Computed values

## Y<sub>4</sub>PdS<sub>2</sub> [#63]
r²SCAN results
nearest neighbours (Y–S): 2.73 Å
nearest neighbours (Y–Pd): 2.84 Å

## Rh<sub>3</sub>Cu [#12]
r²SCAN results
nearest neighbours (Rh–Cu): 2.64 Å
nearest neighbours (Rh–Rh): 2.64 Å